First-principles data

r²SCAN+rVV10 predicts that the potassium samarium sulfide KSmS$_{2}$ [R$\bar{3}$m] has a rms displacement along one axis at 0 K (K) of 0.060 Å, a rms displacement along one axis at 0 K (Sm) of 0.035 Å and a rms displacement along one axis at 0 K (S) of 0.052 Å.

DFT (r2SCAN) predicts that the calcium tin tungsten oxide CaSnWO$_{6}$ [P$\bar{3}$1c] has a rms displacement along one axis at 0 K (Ca) of 0.050 Å, a rms displacement along one axis at 0 K (Sn) of 0.034 Å, a rms displacement along one axis at 0 K (W) of 0.030 Å and a rms displacement along one axis at 0 K (O) of 0.056 Å.

r²SCAN+rVV10 predicts that TlBiSe2 [R-3m] has a rms displacement along one axis at 0 K (Tl) of 0.045 Å, a rms displacement along one axis at 0 K (Bi) of 0.038 Å and a rms displacement along one axis at 0 K (Se) of 0.045 Å.

DFT (r2SCAN) predicts that the yttrium iron carbide Y$_{2}$FeC$_{4}$ [Ibam] has a rms displacement along one axis at 0 K (Y) of 0.036 Å, a rms displacement along one axis at 0 K (Fe) of 0.038 Å and a rms displacement along one axis at 0 K (C) of 0.055 Å.

DFT (r2SCAN) gives AlMgON [Pca2$_{1}$] a rms displacement along one axis at 0 K (Mg) of 0.049 Å, a rms displacement along one axis at 0 K (Al) of 0.042 Å, a rms displacement along one axis at 0 K (O) of 0.052 Å and a rms displacement along one axis at 0 K (N) of 0.049 Å.

r²SCAN+rVV10 gives the lanthanum yttrium telluride LaYTe$_{3}$ [Cmcm] a rms displacement along one axis at 0 K (La) of 0.040 Å, a rms displacement along one axis at 0 K (Y) of 0.042 Å and a rms displacement along one axis at 0 K (Te) of 0.041 Å.

DFT (r2SCAN) predicts that the lithium molybdenum nitride Li$_{6}$MoN$_{4}$ [P4$_{2}$/nmc] has a rms displacement along one axis at 0 K (Li) of 0.079 Å, a rms displacement along one axis at 0 K (Mo) of 0.031 Å and a rms displacement along one axis at 0 K (N) of 0.055 Å.

DFT (r2SCAN) predicts that C15 Co$_{2}$Zr has a rms displacement along one axis at 0 K (Zr) of 0.040 Å and a rms displacement along one axis at 0 K (Co) of 0.040 Å.

DFT (r2SCAN) gives LiGaW2O8 [P2/c] a rms displacement along one axis at 0 K (Li) of 0.095 Å, a rms displacement along one axis at 0 K (Ga) of 0.037 Å, a rms displacement along one axis at 0 K (W) of 0.027 Å and a rms displacement along one axis at 0 K (O) of 0.054 Å.

DFT (r2SCAN) predicts that ordered Mg$_{0.25}$Zn$_{0.75}$S [I$\bar{4}$2m] has a rms displacement along one axis at 0 K (Mg) of 0.058 Å, a rms displacement along one axis at 0 K (Zn) of 0.048 Å and a rms displacement along one axis at 0 K (S) of 0.050 Å.

r²SCAN+rVV10 predicts that the barium strontium antimonide Ba$_{8}$SrSb$_{6}$ [R$\bar{3}$] has a rms displacement along one axis at 0 K (Ba) of 0.045 Å, a rms displacement along one axis at 0 K (Sr) of 0.054 Å and a rms displacement along one axis at 0 K (Sb) of 0.043 Å.

r²SCAN+rVV10 predicts that Sr2MnAs2 [Ibam] has a rms displacement along one axis at 0 K (Sr) of 0.045 Å, a rms displacement along one axis at 0 K (Mn) of 0.046 Å and a rms displacement along one axis at 0 K (As) of 0.044 Å.